| Compound | Symmetry | Theory | net magnetization [μ_B/atom] |
|---|---|---|---|
| MoPbF<sub>6</sub> | P312 | sX-LDA | 0.25 |
| Co<sub>4</sub>Ru<sub>2</sub>WMo | Amm2 | DFT-PBEsol | 0.04 |